Crystal & Space group & System & Theory & Remark & Result & lab value \\
\hline
BaSrFe2O6 & P4/mmm, No. 123 & two-up, one-down spin sequence & SCAN+rVV10 & - & highest spin moment of any atom 3.379 μB & - \\
Ga3PBi2 & P4/mmm, No. 123 & - & PBEsol & - & ΔHf 0.12 eV atom⁻¹ & - \\
Rh5Ag & Cmmm & - & r²SCAN & - & near-Fermi-level density of states (DOS, window half-width ≈ 0.2 eV) 1.668 states/eV per atom; Hill-averaged shear modulus GH 105.8 GPa; Hill Young's modulus EH 276.0 GPa; VRH Poisson's ratio 0.305; vL (polycrystal) 5.586 km s⁻¹; polycrystalline shear wave velocity 2.960 km s⁻¹ & - \\
PdBiSn & R3m & - & MS-PBEl & - & near-Fermi-level density of states (DOS, window half-width ≈ 0.2 eV) 0.470 states/eV per atom & - \\
CrPd5Cu2 & I4/mmm, No. 139 & same cell size and shape as CrNi5Cu2 & PBEsol & - & near-Fermi-level density of states (DOS, window half-width ≈ 0.2 eV) 0.698 states/eV per atom; electron spin polarization in an energy window around EF 27.90 %; Hill-averaged shear modulus GH 176.5 GPa; Hill Young's modulus EH 479.8 GPa; C11 719.2 GPa; C12 510.2 GPa & - \\
Ba2PbS3 & P-3m1, No. 164 & same cell size and shape as Ba2CaS3 & SevenNet-0 (machine-learned potential) & - & K0 53 GPa & - \\
Sc2GeO5 & C2/c, No. 15 & uniaxial strain ∥ [010]: -1% & SG4 & - & strain energy 0.779 meV/atom; stress along the uniaxial loading direction (positive for tension) -1.773 GPa & - \\
AgF & - & two-dimensional crystal & LAK & - & ΔHf -1.30 eV atom⁻¹ & - \\
VSn3S4Te4 & C2 & - & MACE-MPA-0 (machine-learned potential) & - & ΔHf -0.34 eV atom⁻¹ & - \\
VAg5 & P2/m, No. 10 & - & SevenNet-0 (machine-learned potential) & - & ΔHf 0.20 eV atom⁻¹ & - \\
ScHfSn & P4/nmm & - & LDA & doubtful: it includes the strain energy of another functional's geometry & ΔHf -0.55 eV atom⁻¹ & - \\
orthorhombic perovskite BaTiO3 & - & [001]–[010] shear strain: +1.8% & SevenNet-l3i5 (machine-learned potential) & - & strain energy 0.220 meV/atom; shear component of the stress tensor 0.288 GPa & - \\
Ru4NiAl5 & C2/m & - & PBEsol & - & lowest q = 0 optical phonon frequency ν_opt (minus sign if imaginary) 141.1 cm^-1 & - \\
3R-InSe & - & - & CAM-B3LYP & - & theoretical minimum direct band gap 3.334 eV & smallest direct gap = 1.35 eV (rhombohedral) \\
Si & Ia-3, No. 206 & uniaxial strain ∥ [001]: +3.6% & HSE06 & - & strain energy 12.98 meV/atom; stress along the uniaxial loading direction (positive for tension) 6.460 GPa & - \\
RbI & R3m, No. 160 & - & r²SCAN & - & average electron effective mass 0.35 m_e & RbI (Fm-3m): electron mass = 0.72 m_e (polaron mass, cyclotron resonance) \\
Pd3In2Sn3 & R-3m, No. 166 & at a pressure of 10 GPa & r²SCAN & - & volumetric strain -9.308 % & - \\
MoIr3 & Cmcm & - & HSE06 & doubtful: it includes the strain energy of another functional's geometry & ΔHf -0.39 eV atom⁻¹ & - \\
Cd3GeS3Te & Amm2, No. 38 & biaxial ε∥ = -4.5%, (001) plane & PBEsol & - & theoretical E_gap 0.78 eV & - \\
Fe3GeO4 & I-42m, No. 121 & - & OFR2 & not the ground state & net magnetization 1.50 μ_B/atom & - \\
MgZnC & P42/mmc, No. 131 & - & vdW-DF3-opt1 & - & total energy with respect to the F-43m-ordered phase 86.66 meV/atom & - \\
Fe2Ag3Ge & P63/mmc, No. 194 & - & rev-vdW-DF2 & - & near-Fermi-level density of states (DOS, window half-width ≈ 0.4 eV) 0.794 states/eV per atom; electron spin polarization in an energy window around EF -57.77 %; highest spin moment of any atom 2.916 μB & - \\
NbIr2Cu3Al2 & P3m1, No. 156 & - & TM & - & near-Fermi-level density of states (DOS, window half-width ≈ 0.2 eV) 0.528 states/eV per atom & - \\
CsScCdF6 & P312, No. 149 & - & LDA & - & theoretical minimum direct band gap 4.946 eV & - \\